At the GGA-PBEsol level, interstitial chromium (Cr_i) diffusion in cubic gallium(III) arsenide (path: the lowest for long-range travel, charge +1) shows a migration barrier of 0.46 eV.
At the LAK on r2SCAN geometries level, an In atom (bonded to 5 O; 3.72 Å from the defect) at interstitial H (charge -1; as H on metal; nearest metals Zn at 1.6 Å, Zn at 1.8 Å, Ga at 2.5 Å, Zn at 3.1 Å and In at 3.2 Å) in amorphous In-Ga-Zn-O (In:Ga:Zn = 1:3:6) (remark: such values missed their lab check, which had only other elements; a learned potential made the glass; usually not the lowest form at this charge) shows a quadrupole coupling C_Q of ¹¹⁵In of 167 MHz.
At the r²SCAN level, cleavage along the (001) plane of zirconium dioxide (space group P42/nmc) (tetragonal polymorph, symmetric O termination, cut between layers 0.56 Å apart) (remark: not checked against measurements) shows a relaxed work of separation (both faces together, in the 1×1 cell) of 2.78 J/m², a rigid work of separation (both faces together, unrelaxed) of 3.11 J/m², a peak traction (in rigid separation) of 24.6 GPa, an opening at the peak traction of 0.45 Å and a rigid work of separation per broken bond of 0.63 eV.
According to r2SCAN with semicore states, an O atom (bonded to 3 Ga at 1.85 to 1.98 Å) in amorphous In-Ga-Zn-O (In:Ga:Zn = 1:4:1) (sample 3, generated by quenching, no defect introduced) (remark: such values missed their lab check; a learned potential made the glass) has a quadrupole coupling C_Q of ¹⁷O of 4.96 MHz.